Calculated properties

PBE+D3 run on monoclinic indium gallium aluminum arsenide (InGa3AlAs5) (C2), C2 configuration, 50% heteroatomic pairs (remark: doubtful: it includes the strain energy of another functional's geometry) finished: total energy minus that of the Imm2 configuration in which 40% of pairs are unlike = -1.321 meV atom⁻¹
PBEsol run on monoclinic indium gallium aluminum arsenide (In2Ga2AlAs5) (C2) finished: total energy minus that of the Imm2 configuration in which 40% of pairs are unlike = -0.903 meV atom⁻¹